compound & space group & theory & result \\
\hline
NiPd2Pt & P4/mmm & r²SCAN & Ni 3d PDOS per atom integrated over occupied states 8.7; occupied Ni 3d band centre relative to EF -1.96 eV; Pd 4d PDOS per atom integrated over occupied states 9.3; occupied Pd 4d band centre relative to EF -3.05 eV; Pt 5d PDOS per atom integrated over occupied states 9.0; occupied Pt 5d band centre relative to EF -3.24 eV \\
Ti2GaN & R3m & r²SCAN & resistivity–mean free path product along the worst axis 20.4 ×10⁻¹⁶ Ω m² \\
ordered Ta0.8Nb0.2 & I4/m & r²SCAN & wavelength of the reflectance dip 560 nm; reflectivity at the dip wavelength 38 % \\
Mg3RhGa2 & Immm & r²SCAN & Rh 4d PDOS per atom integrated over occupied states 8.7; occupied Rh 4d band centre relative to EF -2.58 eV; Ga 4s PDOS per atom integrated over occupied states 1.5; occupied Ga 4s band centre relative to EF -6.56 eV; Ga 4p PDOS per atom integrated over occupied states 3.0; occupied Ga 4p band centre relative to EF -2.80 eV \\